SevenNet-0 (machine-learned potential) predicts that orthorhombic Ni2Ge has an enthalpy of formation of -0.33 eV/atom. In experiments on Ni2Ge (Pnma), the formation enthalpy is -26.3 kcal/mol (298 K).
HSE06@PBE predicts that the (11-20) surface of InAlO3 [R3m] (6.5 Å film) has an ionization energy of 7.81 eV.
Stillinger-Weber (force field) gives Cd3ZnSeSTe2 [Cm] an average volume per atom of 28.5 Å3/atom.
PBE+D3(BJ) predicts that a sheet of HfTaPtSe6 [Cm] (1 layer) has an enthalpy of formation of -0.64 eV/atom.
SevenNet-0 (machine-learned potential) predicts that a (11-20) slab of ordered Mg0.5Zn0.5O [R3m, rhombohedral] (film thickness 4.8 Å) has a surface formation energy of 1.15 J m-2.
r2SCAN+D3(BJ) predicts that a Sc-for-Ti substitution (Sc_Ti) in S1 Se3 Sn1 Ti1 [Pm, monoclinic] (dopant: Sc, 12.5%) (remark: doubtful) has a density of states within about 0.4 eV of the Fermi energy of 0.236 states/eV per atom.
PBE gives the neutral N vacancy (V_N) (next to 1 Al and 3 Ga) in Al2 Ga1 N3 [P3m1, trigonal] (simulation box of 24 atoms) (remark: doubtful) a total magnetic moment per cell of 0.112 μB and a largest single-site spin moment (m_max) of 0.015 μB.
vdW-DF2 gives Ba2 Ca1 Nb4 O12 Pb1 [I4/mmm, tetragonal] (remark: doubtful: it includes the strain energy of another functional's geometry) an enthalpy of mixing ΔH_mix from the P4/mmm end members BaCaNb2O6 and BaPbNb2O6 of 2.366 meV atom⁻¹.
PBE gives an Ag-for-Pd substitution (Ag_Pd) in cubic Laves phase SrPd2 (1 in every 16 substituted) (remark: doubtful: it includes the strain energy of another functional's geometry) a substitutional energy of 0.46 eV.
HSE06@PBE predicts that Lu3 O6 Y1 [Pm, monoclinic] has a calculated electronic band gap of 5.96 eV.
LDA predicts that an ultrathin sheet of Pd1 Pt1 S4 [P2/m, monoclinic] (2 layers thick) has a cleavage energy Ecl of 0.62 J m-2.
r²SCAN gives a sheet of 1T-TiSe2 [P-3m1] (3 layers) a density of states within about 0.2 eV of the Fermi energy of 0.227 states/eV per atom.